Simulation summary

orthorhombic YNiSn3 (#57); r²SCAN; shear modulus 43 GPa; tensile modulus 108 GPa
Co3Se4 (P2/m); r²SCAN; highest magnetic moment on any atom 2.08 Bohr magnetons; saturation magnetisation μ_0M_s 0.00 T; absolute spin polarisation at the Fermi level 0.00 %; energy advantage of parallel spin alignment over the best alternative arrangement -49.9 meV per magnetic atom
monoclinic Fe2TiO4 (iron orthotitanate) (#12), transition: Curie; HSE06 fit to orders; mean-field TC from exchange constants fitted to HSE06 energies of magnetic configurations 83 K; paramagnetic Curie temperature θp by energy-mapping analysis with HSE06 71 K; spin-wave bandwidth (HSE06, total-energy mapping) 23 meV; Dsw (HSE06 energy mapping) 13 meV Å²
Sb8Se3S9 (P-1); r2SCAN+rVV10; E_form -0.31 eV per atom
triclinic NiIrCl5 (#2); r2SCAN+U+rVV10; highest magnetic moment on any atom 1.64 Bohr magnetons; saturation magnetisation μ_0M_s 0.00 T; energy advantage of parallel spin alignment over the best alternative arrangement -1 meV per magnetic atom
rhombohedral Mg2NbN3(01-12) surface (#161); r²SCAN; surface energy γ 1.63 J/m²
tetragonal TaBeB (#105); r²SCAN; net spin moment 0.00 Bohr magnetons per atom
tetragonal AlNb2O6 (#136); r²SCAN; volume per atom 10.7 Å^3/atom
TaVO3F4 (P3m1); r²SCAN; volume per atom 14.9 Å^3/atom
orthorhombic VPdAu(013) surface (#44); r²SCAN; surface energy γ 1.60 J/m²
tetragonal HfCuAg2 (#129); r²SCAN (remark: the magnetic order is undecided); net spin moment 0.02 Bohr magnetons per atom
monoclinic Co2GeO5 (#12); r2SCAN+U; volume per atom 9.7 Å^3/atom